NaAg2TcF8 [P2/m] by r2SCAN+rVV10 shifted to the HSE06 gap => absorption coefficient at 589 nm from direct transitions 4.1 per μm
monoclinic Na3ErSb2Te6 [#12] by r2SCAN+rVV10 shifted to the HSE06 gap => absorption coefficient at 589 nm from direct transitions 23 per μm
BaRuO3 [P3m1] by r2SCAN shifted to the HSE06 gap => absorption coefficient at 589 nm from direct transitions 36 per μm
LiPtCl4 [C2/c] by r2SCAN+rVV10 shifted to the HSE06 gap => absorption coefficient at 589 nm from direct transitions 4.3 per μm